Hf2Zr3O10 [C2/m] (+3% [001]/[010] shear strain) was studied in r²SCAN, where its total energy per atom referenced to zero strain equals 2.241 meV/atom and its σ_shear equals 2.208 GPa.